Computed values

compound & space group & system & method & remark & result \\
\hline
Ni3GeSi5 & P3m1 & (0001)-oriented surface, sites: 2 & RPA, on RPBE's structures & - & adsorption energy of CO in the random phase approximation 0.06 eV \\
HfPt5Zn2 & I4/mmm & (001)-oriented surface, sites: 2 & RPA, on RPBE's structures & - & adsorption energy of CO in the random phase approximation -0.87 eV \\
TiTaReAu & P4/nmm & (001)-oriented surface, sites: 2 & RPA, on RPBE's structures & - & adsorption energy of CO in the random phase approximation -0.30 eV \\
Cu2MoO4 & C2/c & (11-1)-oriented surface, sites: 1 & RPA, on RPBE's structures & relaxed again to a b axis 16% longer than its try's & adsorption energy of CO in the random phase approximation -0.33 eV; adsorption energy of H2O in the random phase approximation -0.30 eV; E_ads(CO) − E_ads(H2O) (RPA) -0.03 eV \\